Simulation summary

Crystal  Symmetry  System  Functional  Remark  Surface energy [J/m2]
bismuth oxyselenide  I4/mmm  (101) surface plane, film 7.5 angstroms in thickness  GGA-PBEsol  doubtful: it includes the strain energy of another functional's geometry  0.68